Simulation summary

| Formula | Symmetry | Case | Method | Result |
|---|---|---|---|---|
| GeSb4Se4 | P-3m1, No. 164 | - | DFT (r2SCAN) | calculated ε(lowest unoccupied) − ε(highest occupied) 0.000 eV |
| CaTl2O4 (calcium thallium oxide) | Cmcm, No. 63 | Cd_Ca, 1/6 substitution | DFT (PBEsol) | calculated ε(lowest unoccupied) − ε(highest occupied) 0.000 eV |
| CuIn3As2Te2 | P-4m2, No. 115 | Hg_Cu, 1/4 substitution | DFT (PBEsol) | calculated ε(lowest unoccupied) − ε(highest occupied) 0.000 eV |
| MgHg3Te4 (magnesium mercury telluride) | I-42m, No. 121 | Cd_Hg (site 1 of 2), 1/12 substitution | optB86b-vdW | calculated ε(lowest unoccupied) − ε(highest occupied) 0.000 eV |
| Sn6Ge7Si3 | Pm, No. 6 | neutral Ge_Sn (site 3 of 6), 32-atom host supercell | hybrid DFT (HSE06) | calculated ε(lowest unoccupied) − ε(highest occupied) 0.000 eV |
| Bi2O2Te | I4/mmm, No. 139 | In_Bi, 25% In substitution | hybrid DFT (HSE06) | calculated ε(lowest unoccupied) − ε(highest occupied) 0.000 eV |
| CdHg2Te3 (cadmium mercury telluride) | Cc, No. 9 | Tl_Cd, 1/6 substitution | hybrid DFT (HSE06) | calculated ε(lowest unoccupied) − ε(highest occupied) 0.000 eV |
| La3CuSiS7 | P63, No. 173 | As_S (site 3 of 3), 1/28 substitution | PBEsol0 | calculated ε(lowest unoccupied) − ε(highest occupied) 1.737 eV; net spin magnetisation per cell 1 μB; largest on-site spin moment 0.331 μB |
| In2Ga5P3Sb4 | R3m, No. 160 | Ge_Sb (site 1 of 4), 25% Ge substitution | GAM | calculated ε(lowest unoccupied) − ε(highest occupied) 0.000 eV |
| GeSi2 | P63/mmc, No. 194 | Sb_Ge, 1/12 substitution | AM05 | calculated ε(lowest unoccupied) − ε(highest occupied) 0.000 eV |
| SrClBr | Pm | neutral Sr vacancy (next to 4 Br and 3 Cl), 24-atom cell | hybrid DFT (HSE06) | calculated ε(lowest unoccupied) − ε(highest occupied) 2.820 eV |
| Cu2ZnSnSSe3 | P1, No. 1 | Pb_Sn, 1/4 substitution | hybrid DFT (HSE06) | calculated ε(lowest unoccupied) − ε(highest occupied) 0.365 eV |